First-principles data

* Mo2Ta5 (C2/m), (0 0 1)-oriented surface, 21.5 Å thick: r²SCAN surface energy σ 3.12 J/m^2
* Al2Ga4P3As3 (Pm), neutral phosphorus self-interstitial, 24 atoms per supercell: LDA calculated largest eigenvalue gap in the neighborhood of the Fermi level 0.321 eV, calculated occupied-unoccupied gap 0.000 eV
* InAg3 (Pmmn), (1 0 0)-oriented surface, 4.7 Å thick: r²SCAN average distance from each atom to its closest neighbor 2.939 Å, z_max − z_min of the slab's atomic positions 2.680 Å, minimum atomic pair distance r_min 2.922 Å
* LiCl, slab model of the (110) surface, ~12 Å thick, outermost Li replaced by Na: LDA CBM depth below vacuum 2.13 eV
* AlPt2 (Pnma), cadmium replacing aluminum, substitution level 1/8: HSE12 density of states within about 0.4 eV of the Fermi energy 0.264 states/eV per atom
* GaHf2N (P63/mmc), (10-10)-oriented surface, 13.8 Å thick: HSE12 calculated E_g 0.00 eV
* CuAuPt2 (P63/mmc), (11-20)-oriented surface, 5.5 Å thick: GGA-PBEsol WF 5.32 eV
* RhLa2As2 (P63/mmc), (10-10)-oriented surface, 11.0 Å thick: r²SCAN average distance from each atom to its closest neighbor 2.786 Å, z_max − z_min of the slab's atomic positions 9.655 Å, minimum atomic pair distance r_min 2.341 Å